Crystal	Space group	System	Functional	Remark	Result
amorphous In-Ga-Zn-O (In:Ga:Zn = 5:1:3)	-	nearest metal to an H on metal at an O vacancy holding two H (charge 0)	r2SCAN ΔSCF	not checked against measurements; a learned potential made the glass; some sites include a lasting rearrangement of the glass	average In 3d binding energy shift for 8 sites occupied by In, with respect to the In average in the defect-free film 0.02 eV; lower end of the range of In 3d binding-energy shifts ΔE_b at 8 In sites (zero at the In mean of the film without defects) -0.57 eV; In 3d core-level binding energy shift relative to the In average in the defect-free film (maximum over 8 sites where the atom is In) 0.59 eV; dispersion (1 s.d.) of indium 3d core-level shifts among the 8 such sites occupied by indium 0.38 eV; ΔE_B(In 3d) averaged over the 4 sites with a first coordination shell of 4 O and 1 H, measured from the mean In value in the film without defects 0.10 eV; ΔE_B(In 3d) averaged over the 3 sites with a first coordination shell of 5 O and 1 H, measured from the mean In value in the film without defects -0.15 eV
In-Ga-O in the amorphous phase (In:Ga at. ratio 1:1)	-	O atom (bonded to 3 In; 3.19 Å from the defect) at an O vacancy with one H 2.6 Å away (charge -1; as H on metal; the missing O was bonded to 2 In and 1 Ga; the metals nearest to the vacant site are Ga at 1.6 Å, In at 1.9 Å, In at 2.0 Å, Ga at 3.6 Å and In at 3.7 Å)	LAK on r2SCAN geometries	such values missed their lab check; a learned potential made the glass; metals trap two of the electrons, and in HSE06 such forms are almost never as stable as charge +1	NQCC C_Q for ¹⁷O 5.64 MHz
adsorbate-free GaN(10-10)	-	ordered monolayer of the carboxylic acid C12H25NO2 (R-COOH → RCOO* + H*, R = 11-aminoundecyl, H* on a surface anion), 1-molecule cell, 3.04 molecules/nm²	rev-vdW-DF2	this kind of calculation missed its lab check	adlayer thickness from the outermost atom of the uncoated surface to that of the adsorbates, disregarding hydrogen 10.3 Å
amorphous In-Ga oxide (In:Ga = 1:5)	-	O atom (bonded to 3 Ga; 2.53 Å from the defect) at an O vacancy holding one H (charge -1; as H on metal; the missing O was bonded to 1 In and 2 Ga; nearest metals Ga at 1.3 Å, Ga at 2.0 Å, In at 2.2 Å, Ga at 3.5 Å and Ga at 3.6 Å)	r2SCAN	not checked against measurements; a learned potential made the glass; metals trap two of the electrons, and in HSE06 such forms are almost never as stable as charge +1; without the cell's charged background, about 0.2 eV higher per unit of positive charge; with the core hole its sign may differ	initial-state ΔBE(O 1s) vs. the O mean in the defect-free film -0.58 eV; O 1s BE shift (initial state only, same atom, defective minus pristine) -0.23 eV
gaseous RhI(CO)3	-	name: tricarbonyliodorhodium	G0W0@ωB97X-D3(BJ)//ωB97X-D3(BJ)	not checked against measurements	ionisation energy of occupied level 7, counted from the highest, degenerate levels grouped 11.5 eV; ionisation energy of occupied level 8, counted from the highest, degenerate levels grouped 15.3 eV; ionisation energy of occupied level 9, counted from the highest, degenerate levels grouped 16.7 eV; ionisation energy of occupied level 10, counted from the highest, degenerate levels grouped 17.1 eV; ionisation energy of occupied level 11, counted from the highest, degenerate levels grouped 17.6 eV; ionisation energy of occupied level 12, counted from the highest, degenerate levels grouped 19.8 eV
missing Mo atom near the interface between an amorphous SiO2 overlayer and monolayer MoS2	-	3.1 Å inside the 1L-MoS2 from interface 2, site with 6 bonds to S	r2SCAN+rVV10	one site in one model; includes a wider rearrangement of the stack; the carrier is trapped on other atoms nearby; not converged with the cell's size; the same calculation in HSE06 missed its lab check	U_eff (q = +1) 0.77 eV; U_eff (q = 0) 0.63 eV; U_eff (q = -1) 0.54 eV
aqueous reaction SiF3-NHSiH3 + OH⁻ (Si–N scission, SiN_x cluster model)	-	6 additional explicit water molecules, 1 M etchant, associative mechanism	B3LYP-D4/C-PCM	this method missed its lab check; ωB97M-V's Si-N barriers are far below those from measured etch rates	free energy rise between the two structures that determine the ωB97M-V barrier (25 °C) 63.3 kJ mol⁻¹
Ni(CH2CHCH2)2 adsorbed on the (010) surface of NiSi with mixed Ni/Si termination (lattice parameters b < a < c)	-	-	optB88-vdW//rev-vdW-DF2	the same calculation in rev-vdW-DF2 missed its lab check on binding energies; some starts fell apart, so it may be short-lived	harmonic Gibbs free energy of adsorption at 10 Pa and 200 °C -1.89 eV; harmonic Gibbs free energy of adsorption at 10 Pa and 300 °C -1.58 eV; harmonic Gibbs free energy of adsorption at 10 Pa and 400 °C -1.28 eV
Mg-doped GaAlAs2 (P-4m2, 1.4×10²¹ cm⁻³, 12.5% of Ga sites substituted)	-	neutral dopants arranged periodically in an ordered alloy, fixed undoped r2SCAN cell, without spin-orbit interaction	LAK on r2SCAN geometries	not checked against measurements	number of free holes per dopant atom 1
ZnTe (zinc telluride)	F-43m, cubic	vanadium dopant on a Zn site	HSE06	this method missed its lab check on levels	PL FWHM (300 K, electron capture, initial charge +1) 0.30 eV
gaseous SbMe2(tBu)	-	name: (tert-butyl)dimethylantimony	ωB97M-V without VV10//ωB97X-D3(BJ)	not checked against measurements	electronic contribution to the mean static polarizability 18.1 Å3
a free-standing (10-10) film of 6 cation layers cut from wurtzite (P63mc) GaN	-	2×1 cell, bare, doped with 1 Y for Ga per 33 Å² cell, dopants in the second cation layer	r2SCAN on r2SCAN+rVV10 geometries	not checked against measurements	solution energy (taking up rock-salt YN and giving off wurtzite GaN) 1.214 eV per Y; doping-induced shift of the dopant-side vacuum level relative to the far-side vacuum level -0.56 eV
Nb2N (diniobium nitride)	P-31m, trigonal	Ge diffusing by the vacancy mechanism, at a Nb lattice site with a paired Nb vacancy, rich limits bounded by the pure elements or by spontaneously forming vacancies, no competing compounds included	r2SCAN	this method missed its lab check; diffusion in real samples may be far faster	Nb-rich activation energy for diffusion via equilibrium vacancies 5.39 eV; N-rich activation energy for diffusion via equilibrium vacancies 3.81 eV
amorphous In-Ga-Zn-O (In:Ga:Zn = 2:3:1)	-	Zn atom (bonded to 5 O; 3.20 Å from the defect) at interstitial H (charge -1; as a hydroxyl; nearest metals Zn at 2.3 Å, Ga at 2.5 Å, In at 2.7 Å, In at 3.0 Å and Ga at 3.1 Å)	r2SCAN	such values missed their lab check; a learned potential made the glass; it may ionize in a larger cell; metals trap two of the electrons, and in HSE06 such forms are almost never as stable as charge +1; includes a lasting rearrangement of the glass	⁶⁷Zn quadrupolar coupling constant C_Q -9.5 MHz; quadrupole asymmetry parameter η 0.81
Ru(10-10) with 1.1 Cl per nm² on its terrace	-	etch step *RuO3 + *Cl → RuO3Cl(g) (the Ru is an adatom, and takes Cl from the terrace), 0.92 nm² cell	r2SCAN+rVV10	not checked against measurements; r2SCAN+rVV10's magnetism here may be an artefact; the open-shell product is less sure; the saddle may be that of another motion	overall energy barrier, desorption included (largest energy rise from any state to any later state) 8.29 eV
Ga-on-Hf substitutional defect near the amorphous HfO2/amorphous InGa3Zn2O8 heterointerface	-	6.1 Å from interface 1 in a-HfO2, coordinated by 7 O	HISS	one site in one model; includes a wider rearrangement of the stack; involves a charge at which the stack's own anions bond to each other; the same calculation in HSE06 missed its lab check	defect level (+2/+1) above E_V of a-InGa3Zn2O8 1.91 eV; defect level (+1/-1) above E_V of a-InGa3Zn2O8 2.34 eV
Ga-Zn-O in the amorphous phase (Ga:Zn at. ratio 2:1)	-	O atom (bonded to 2 Ga and 1 Zn; 3.61 Å from the defect) at an O vacancy with one H 2.3 Å away (charge -1; as H on metal; the missing O was bonded to 2 Ga and 1 Zn; the metals nearest to the vacant site are Zn at 1.2 Å, Ga at 1.7 Å, Ga at 2.5 Å, Ga at 3.0 Å and Ga at 3.1 Å)	HSE06 on r2SCAN geometries	such values missed their lab check; a learned potential made the glass; metals trap two of the electrons	NQCC C_Q for ¹⁷O 5.30 MHz
5 Ti(N(CH3)2)4(g) + 3 SiH3CH3(g) → Ti5Si3(s) + 20 CH3NCH2(g) + 13 H2(g) + 3 CH4(g)	-	-	rev-vdW-DF2	this method missed its lab check, putting depositions too far uphill	reaction energy (electronic) 25.56 eV; ΔG at 200 °C with each gas at 1 bar 4.01 eV; ΔG at 300 °C with each gas at 1 bar 0.21 eV; ΔG at 400 °C with each gas at 1 bar -3.61 eV
adsorbate-free MgO(100)	-	one impact of a neutral 50 eV Ar atom, incident along the normal, aimed at a point 0.1 Å from the highest Mg atom, on a line that passes 0.10 Å from Mg at the top and 0.09 Å from O 2.1 Å below the top, slab at 0 K, at the moment of the greatest force on the projectile	r2SCAN molecular dynamics	one trajectory, not a mean	force experienced by the projectile 80.4 eV/Å; projectile–nearest Mg distance 1.35 Å; depth of the impinging particle referenced to the topmost atom of the host (positive downwards) -1.08 Å; E_k(projectile) 15.59 eV
WH3Cl3···AlH2Cl product complex formed by gas-phase ligand exchange between WH2Cl4 and AlH3	-	singlet state	PW6B95-D3(BJ)//ωB97X-D3(BJ)	not checked against measurements	enthalpy relative to the separated reactants at 298 K -231.6 kJ mol⁻¹
bixbyite indium oxide	Ia-3, cubic	Ti dopant on an In site paired with an In vacancy, 6-fold O-coordinated In site (mean distance 2.18 Å) and 6-fold O-coordinated In site (mean distance 2.19 Å), total magnetic moment 2 μB for q = +2 and 1 μB for q = +1	HSE06	the same atoms are lower as another defect; from an extrapolated curve; such values missed their lab check	energy released on relaxing charge state +2 from the equilibrium geometry of charge state +1 to its own 0.89 eV; electron–phonon coupling strength (Huang–Rhys factor) in charge state +2, from the geometry of charge state +1 28
cubic gallium phosphide	-	Cd dopant on a Ga site paired with a Zn dopant on a Ga site, charge -1, spin 1/2, about Cs symmetry, nucleus: Zn with 4 P at 2.34 to 2.39 Å, part of the defect, 2.36 Å from the atom with the most spin	PBEsol on HSE06 geometries	-	⁶⁷Zn electric quadrupole coupling e²qQ/h 10.6 MHz; N↑ − N↓ in the atom's Voronoi cell 0.027 electrons
surface reaction MoF6* → MoF5* + F* on silicon-terminated tetragonal MoSi2(112) precovered with 6.5 CH3/nm²	-	lateral cell area: 1.24 nm²	harmonic transition-state theory on optB88-vdW//rev-vdW-DF2	the same calculation in rev-vdW-DF2 missed its lab check on clean surfaces' barriers; the surface itself rearranges; the layer rearranges into a higher form than its reference, and a lower one may exist; the layer has a lower arrangement that the search missed; the saddle has no imaginary mode on a rigid slab; may include a further rebuilding of the surface; the saddle is mainly another motion than the bond's breaking; may be too fast, as any rise to the separated fragments isn't counted	log₁₀ of the forward rate constant k_f (s⁻¹) at 200 °C 6.9; log₁₀ of the forward rate constant k_f (s⁻¹) at 300 °C 7.8; log₁₀ of the forward rate constant k_f (s⁻¹) at 400 °C 8.5
argutite (germanium dioxide)	-	Pt at an interstitial site, Δμ_i = 0 for all elements, relative to the elemental phases	rev-vdW-DF2 with HSE06 band edges	a lower state may be missing; an unsure finite-size correction; not checked against measurements	defect formation energy E^f for a mid-gap Fermi level 6.76 eV; thermodynamically stable charge state at E_F = E_VBM + E_g/2 3 e